Calculated properties

Crystal & System & Functional & Remark & Result \\
\hline
CH$_{3}$CHC(O)CHCHCCH* + O* → CH$_{2}$CHC(O)CHCHCCH* + OH* on Mo(110) & - & r2SCAN+rVV10//rev-vdW-DF2 & not checked against measurements & reaction energy (each species adsorbed separately) 0.49 eV \\
CH$_{3}$CH(CH$_{3}$)NC(CH$_{2}$)NCH(CH$_{3}$)CH$_{3}$(ads) → CH$_{3}$CH(CH$_{3}$)NCCH$_{2}$(ads) + CH$_{3}$CH(CH$_{3}$)N(ads) on CoSi$_{2}$(111) with Si termination & - & optB88-vdW//rev-vdW-DF2 & not checked against measurements & reaction energy (each species adsorbed separately) -0.02 eV \\
β-Si3N4(0001) with 6.0 NH2 and 6.0 NH per nm² & etch step (*N)2(*NH)Si(NH2) + HCl(g) → (*N)(*NH)SiCl(NH2) + *NH (HCl breaking the Si-N back bond (to *N)), 1.50 nm² cell & r2SCAN+rVV10 & not checked against measurements & reaction energy (from the separated reactants to the product) 0.51 eV \\
CCCCC* → CCCC* + C* on Al-terminated RuAl(100) & - & r2SCAN+rVV10//rev-vdW-DF2 & not checked against measurements & reaction energy (each species adsorbed separately) 1.02 eV \\
the reaction CH2F2* → CHF2* + H* on Ir(211) & - & r2SCAN+rVV10//rev-vdW-DF2 & not checked against measurements & reaction energy (each species adsorbed separately) -1.06 eV \\
elementary step CC(O)CHC(CF$_{3}$)O* + * → CHC(CF$_{3}$)O* + CCO* on Ru(0001) & - & r2SCAN+rVV10//rev-vdW-DF2 & not checked against measurements & reaction energy (each species adsorbed separately) -0.30 eV \\
methylated amorphous SiO2 (a model of SiOCH), with 2.8 Si-CH3 and 1.4 OH per nm² & reaction Ru(tmm)(CO)3 → Ru(tmm)(CO)2* + CO (Ru(tmm)(CO)3 = tricarbonyl(trimethylenemethane)ruthenium) at a full inhibitor layer of acetic acid (bound by AcOH + OH* → C2H3O2* + H2O; 0.7 per nm²), 1.45 nm² cell & r2SCAN+rVV10 & not checked against measurements; one patch of a glass that a learned potential made; the slab may have a lower form & reaction energy (from the separated reactants to the adsorbed products) 0.94 eV; reaction energy (from the separated reactants to the separated products) 1.08 eV \\
dissociation of adsorbed OH into adsorbed H and O on W(110) & - & r2SCAN+rVV10//rev-vdW-DF2 & not checked against measurements & reaction energy (each species adsorbed separately) -1.41 eV \\